Crystal; Space group; System; Functional; Result
Rb2Na2Pb4SbAs3; Cm; -1% biaxial strain in the (001) plane; PBEsol; computed band gap 0.25 eV
AlHfZr; P6_3/mmc; -; TPSS; formation energy -0.32 eV/atom
Cr3Hf2N7Ti2; R3m; under 6 GPa pressure; TM; net magnetic moment 0.42 μB/atom
CoNiZr2; Amm2; ε = -3% along [001], all other strain components zero; r2SCAN; "mean distance to the nearest neighbour 2.614 Å; shortest distance from Zr to its first shell of neighbours 2.621 Å; longest distance from Zr to its first shell of neighbours 2.723 Å"
Hf2RhV3; R-3m; -; r²SCAN+D3(BJ)-ATM; volume 16.0 Å³/atom
Cu3Mo4; Fmmm; -; MACE-MPA-0 (machine-learned potential); "shear modulus (Hill average) 54.21 GPa; Young's modulus (Hill average) 149.4 GPa; Poisson's ratio (Hill average) 0.378; longitudinal speed of sound in a polycrystal 5.391 km/s; transverse speed of sound in a polycrystal 2.386 km/s; elastic Debye temperature 330.2 K"
ordered Na0.5Li0.5NbS2; P-3m1; -; HSE06; elastic Debye temperature 478.2 K
MnCr2SnSe6; R3; on the lattice of MnCr2GeSe6; r2SCAN; net magnetic moment 1.10 μB/atom